Formula	Space group	System	Functional	Remark	Result	experiment
AgMg2InTe4	I-42m	-	HSE	-	calculated E_gap 2.06 eV	-
Os3IrSi4	R3	-	r²SCAN	-	atomic volume 13.6 Å^3/atom	-
Zn3SnMo4O16	Cm	-	r²SCAN	-	atomic volume 14.2 Å^3/atom	-
ordered Ta0.5Nb0.5Si2	F222	(311) face, slab: large	the study of adsorption in BEEF-vdW (on RPBE's structures)	-	Bayesian error estimate σ for the adsorption energy of hydrogen (BEEF-vdW) 0.12 eV	-
Sc5Hf3	P-6m2	(10-10) face	r²SCAN	on the ScHf side of (10−10), next to Hf and Sc	r2SCAN E_act for surface dissociation of CH4 (gas-phase initial state) 0.24 eV; activation barrier Ea for CH4(ads) dissociation calculated with the r2SCAN functional 0.44 eV; r2SCAN transition-state energy for CH4 dissociation 0.24 eV; r2SCAN dissociative adsorption energy of CH4 (adjacent fragments) -1.44 eV	-
KSr2Nb3Ru8Sn5	P4/mmm	-	r²SCAN	-	density ρ 7.49 g cm⁻³; decomposition energy (negative if stable) 12 meV per atom; E_coh 5.14 eV/atom; Fermi-level density of states 0.18 per eV per atom	-
In2Se3	P31m	-	r²SCAN+rVV10	-	formation energy from the elements -0.65 eV/atom	In2Se3 (hexagonal): formation enthalpy -343 kJ/mol
CuMn2Te6	Pbca	-	r²SCAN	-	calculated E_gap 0.00 eV	-
Ba7AgGa5Se15	P31c	-	r²SCAN+rVV10	-	total magnetic moment per atom 0.00 Bohr magnetons per atom	-
TlSr2MoReTcO12	C2/c	-	r²SCAN	-	formation energy from the elements -2.22 eV/atom	-
ordered HgTe0.25Se0.25S0.5	I-42m	-	r²SCAN+rVV10	-	formation energy from the elements -0.18 eV/atom	-
CsSc6Zr3Te12	P-62m	-	r²SCAN+rVV10	-	atomic volume 31.8 Å^3/atom	-
ordered In0.8Al0.2As	C2	(103) face	r²SCAN	-	surface formation energy 0.62 J/m^2	-
Nd5NSe4	C2/m	(31-2) face	r²SCAN	on (31−2), N next to Nd, H to N	r2SCAN dissociative adsorption energy of NH3 (adjacent fragments) -0.93 eV	-
TiTa2C3	Immm	-	r²SCAN	-	atomic volume 10.8 Å^3/atom	-
Ta4Sb7Se17	P3	-	r²SCAN+D4	-	atomic volume 25.9 Å^3/atom	-
Fe2N	Pnnm	-	r²SCAN	-	bulk elastic modulus 169 GPa	Fe2N (ζ, Pbcn): bulk modulus 162 GPa
Y2Mn3Te3O18	P321	-	r²SCAN+rVV10	the magnetic order is undecided	total magnetic moment per atom 0.12 Bohr magnetons per atom	-
CaMg7Si8As16	P1	-	r²SCAN	-	shear modulus 28 GPa; E-modulus 74 GPa	-
GdHfW3(N2)(N3)23	P1	-	HSE	-	calculated E_gap 1.59 eV	-
KTl3Cr2V2Cl10F2	P1	-	r²SCAN	-	density ρ 4.22 g cm⁻³; decomposition energy (negative if stable) 35 meV per atom; E_coh 3.61 eV/atom	-
RaBa(O2)2	Pnma	-	G0W0@r²SCAN	-	calculated G0W0 band gap 5.38 eV	-
NbO-type ReN	-	-	r²SCAN	-	total magnetic moment per atom 0.00 Bohr magnetons per atom	-
HgTiO3	R-3c	neutral O vacancy	r²SCAN	-	vacancy-induced change in total magnetic moment 0.00 μ_B	-